r2SCAN+rVV10 run on a single S adatom on monolayer 1T-SnS2 (remark: this method missed its lab check on barriers) finished: hopping diffusion barrier in the easiest direction = 0.759 eV